Calculated properties

| Compound | Symmetry | System | Functional | Work function [eV] |
|---|---|---|---|---|
| hexagonal Sc2Fe3Al | P63/mmc, no. 194 | (0001)-oriented surface | r2SCAN | 3.38 |
| cubic CrIn4 | Im-3m, no. 229 | (310)-oriented surface | r2SCAN | 3.88 |
| CaCo2Ga3 | Cmcm | (010) surface | r2SCAN | 3.85 |
| Zr5CuSn3 | P63/mcm | (11-20) surface | r2SCAN | 4.20 |